orthorhombic Cs2AgCl3 (0 0 1) surface (space group Pnma, no. 62), top layer Cs, then Cl, from the bulk band edges / HSE06 / electron affinity: 0.74 eV
monoclinic BaGa2As2 (1 0 -1) surface (space group P21/c, no. 14), top layer Ga, then BaGaAs2, from the bulk band edges / r2SCAN+rVV10 / electron affinity: 2.49 eV
Ba10(PO4)6S (space group P-3), (01-12) surface, ending in BaO (out of Ba3O) over O, O (out of PO3), half a plane of Ba, PO2 (out of PO3), 2 Ba (out of Ba3O) and Ba, from the bulk band edges / r2SCAN / electron affinity: 0.62 eV
cubic SnV4S8 (2 1 0) surface (space group F-43m, no. 216), top layer S, then S (out of 3 S), V, 2 S (out of 3 S), V and Sn, from the bulk band edges / r2SCAN / electron affinity: 5.24 eV
monoclinic C13H14Cl2N2Pb (0 1 1) surface (space group P21/m, no. 11), top layer Cl, then PbH, H, C, CH, H, NCl, C2N and CH, from the bulk band edges / HSE06 / electron affinity: 2.74 eV
tetragonal BaMg2P2 (0 0 1) surface (space group I4/mmm, no. 139), top layer a half-occupied layer of Ba, then P, from the bulk band edges / HSE06 / electron affinity: 0.78 eV
tetragonal CaScS2F (1 1 1) surface (space group P4/nmm, no. 129), top layer Ca, then S, from the bulk band edges / HSE06 / electron affinity: 4.62 eV
beta-ReCl4 (0 0 1) surface, top layer Cl, then Cl and Cl, from the bulk band edges / r2SCAN+rVV10 / electron affinity: 5.54 eV